First-principles data

Measurements on LaTaN2O (perovskite) find an optical gap of 2.0 eV (powder, from absorption onset wavelength, diffuse reflectance).
Q: What does r2SCAN+D3(BJ) give for LaTaN2O (#57)?
A: The calculated largest gap near EF is 1.696 eV and the calculated HOMO-LUMO energy gap ΔEHL is 1.696 eV.